Calculated properties

FeCaSiN$_{3}$ [Cc, no. 9] by DFT (r2SCAN) → energy of formation -1.00 eV/atom
ZnTlF$_{3}$ [Pm$\bar{3}$m, no. 221] by DFT (PBE) → volume 14.8 Å³/atom
NbOCl$_{2}$ [C2, no. 5] by DFT (PBE) → theoretical least direct gap 1.01 eV
manganosite (MnO), transition: Néel by r²SCAN+U fit to orders → mean-field Néel temperature by the fit to orders 147 K, Curie-Weiss temperature by the fit to orders -407 K, magnon bandwidth by the fit to orders 26 meV, magnon speed by the fit to orders 10.1 km/s; vs measured: Curie-Weiss temperature = -610 K (fcc)
Cr$_{2}$Si$_{4}$O$_{11}$ [P1, no. 1] by hybrid DFT (HSE06) → band gap by HSE06 5.33 eV
Zn$_{2}$Tl$_{3}$F$_{7}$ [I4/mmm, no. 139] by hybrid DFT (HSE06) → theoretical band gap 4.82 eV
Al$_{3}$CoY$_{3}$Si$_{2}$ [P$\bar{6}$2m, no. 189] by DFT (r2SCAN) → net moment 0.00 μB/atom
BiSnMn$_{2}$Ca [P3m1, no. 156] by DFT (r2SCAN) → density 5.84 g/cm³, energy above competing phases 133 meV/atom, cohesive energy 3.10 eV/atom, states at Fermi level 0.38 per eV per atom